First-principles data

| Formula | Space group | Theory | Shear modulus of elasticity [GPa] | Young's modulus [GPa] | Poisson coefficient | D$_{calc}$ [g/cm^3] | Bulk modulus [GPa] | Universal elastic anisotropy index | experiment |
|---|---|---|---|---|---|---|---|---|---|
| BaPtBi | P-6m2 | r²SCAN+rVV10 | 19.9 | 53.6 | 0.34 | 9.74 | 51.6 | 0.77 | - |
| TaWTe4 | Cm | r²SCAN+rVV10 | 22.5 | 58.3 | 0.30 | 9.27 | 39.1 | 8.1 | - |
| Ca$_{5}$Te$_{3}$O$_{14}$ | Cmce, no. 64 | r2SCAN | 76.0 | 190 | 0.25 | 4.71 | 128 | 0.07 | - |
| ullmannite-type IrSbSe | P213 | r2SCAN | 90.2 | 223 | 0.24 | 10.8 | 142 | 0.16 | density = 11.04 g/cm³ (pyrite type, 298 K, ordered, X-ray density) |
| rhombohedral La₂Pt₆ZnB | No. 166 | r2SCAN | 54.0 | 145 | 0.34 | 13.7 | 150 | 0.54 | - |
| Mg$_{4}$Sb$_{2}$O | I4/mmm, no. 139 | r2SCAN | 37.8 | 95.7 | 0.27 | 4.40 | 68.4 | 0.19 | - |
| HfMoCr4 | F-43m | r2SCAN | 72.1 | 196 | 0.36 | 9.72 | 237 | 0.15 | - |
| LiZr$_{2}$(AsO$_{4}$)$_{3}$ | R$\bar{3}$c, no. 167 | r2SCAN | 36.6 | 93.8 | 0.28 | 3.71 | 66.6 | 0.60 | - |
| BiGaAlSe$_{4}$ | P4/nnc, no. 126 | r²SCAN+rVV10 | 20.8 | 49.4 | 0.18 | 5.47 | 24.9 | 0.47 | - |
| Sc$_{8}$CN$_{3}$ | R$\bar{3}$m, no. 166 | r2SCAN | 60.8 | 152 | 0.25 | 3.50 | 101 | 1.7 | - |
| Tm$_{4}$Os$_{7}$Ge$_{6}$ | Im$\bar{3}$m, no. 229 | r2SCAN | 97.1 | 248 | 0.28 | 14.3 | 186 | 0.00 | - |
| Zr3Pd2PtAl3 | P-62m | r2SCAN | 64.2 | 169 | 0.32 | 7.93 | 152 | 0.86 | - |
| RuRhCuGe | F$\bar{4}$3m, no. 216 | r2SCAN | 95.3 | 252 | 0.32 | 10.8 | 235 | 0.21 | - |
| C$_{18}$H$_{17}$Cl$_{2}$NO$_{5}$ | P1, no. 1 | r²SCAN+rVV10 | 5.4 | 14.0 | 0.30 | 1.53 | 11.5 | 1.0 | - |
| Sc$_{4}$CoGa$_{3}$ | P4/mmm, no. 123 | r2SCAN | 50.3 | 127 | 0.26 | 5.18 | 87.9 | 1.6 | - |
| MnPtS$_{4}$ | C2/m, no. 12 | r²SCAN+rVV10 | 26.8 | 66.1 | 0.23 | 5.56 | 26.4 | 5.5 | - |
| V$_{6}$Mo$_{3}$Cr | P2$_{1}$/m, no. 11 | r2SCAN | 58.4 | 157 | 0.34 | 7.75 | 164 | 1.4 | - |
| Hf$_{4}$GaAlN$_{2}$ | P$\bar{6}$m2, no. 187 | r2SCAN | 115 | 281 | 0.22 | 11.2 | 169 | 0.09 | - |
| Y5IrCu4 | P4/mmm | r2SCAN | 33.9 | 89.5 | 0.32 | 7.16 | 82.1 | 0.22 | - |
| LaPd$_{2}$Al$_{10}$ | Fmmm, no. 69 | r2SCAN | 49.0 | 126 | 0.29 | 4.63 | 98.8 | 0.23 | - |
| Y$_{2}$FeRh$_{2}$Ir$_{2}$B$_{4}$ | Fmmm, no. 69 | r2SCAN | 118 | 298 | 0.26 | 10 | 205 | 0.17 | - |
| Ba$_{2}$Cu$_{3}$ | R$\bar{3}$m, no. 166 | r2SCAN | 14.2 | 36.9 | 0.30 | 5.38 | 30.6 | 0.64 | - |
| Ba$_{2}$AgO$_{4}$ | I4/mmm, no. 139 | r2SCAN | 49.3 | 127 | 0.29 | 6.56 | 101 | 0.32 | - |
| Ni(ClO$_{4}$)$_{2}$ | R$\bar{3}$, no. 148 | r²SCAN+rVV10 | 24.3 | 55.7 | 0.14 | 3.16 | 23.4 | 0.87 | - |
| RhBi$_{2}$ | C2/m, no. 12 | r²SCAN+rVV10 | 13.1 | 36.1 | 0.38 | 11.5 | 46.9 | 4.3 | RhBi2 (α, P21/c): density = 12.06 g/cm³ (powder, 293 K, annealed at 250 C, immersion in CCl4) |
| Ba$_{2}$AgSi$_{3}$ | Fddd, no. 70 | r2SCAN | 39.3 | 95.1 | 0.21 | 4.85 | 54.3 | 0.22 | - |
| La$_{8}$GeSb$_{3}$Te$_{4}$ | R$\bar{3}$m, no. 166 | r²SCAN+rVV10 | 32.5 | 82.3 | 0.27 | 6.30 | 58.5 | 1.9 | - |
| Zr2CoGe2 | C2/m | r2SCAN | 88.8 | 222 | 0.25 | 7.60 | 147 | 0.14 | - |
| CuAu$_{2}$InO$_{6}$ | C2/c, no. 15 | r²SCAN+rVV10 | 29.5 | 79.6 | 0.35 | 8.75 | 61.9 | 9.5 | - |
| LiW$_{6}$CCl$_{18}$ | P1, no. 1 | r²SCAN+U | 8.2 | 20.0 | 0.22 | 4.54 | 11.6 | 0.34 | - |
| FeRh$_{2}$Pt | P4/mmm, no. 123 | r2SCAN | 126 | 324 | 0.28 | 13.7 | 248 | 0.59 | - |
| MgZr$_{3}$As$_{4}$ | Cmmm, no. 65 | r2SCAN | 61.6 | 155 | 0.26 | 6.07 | 107 | 0.85 | - |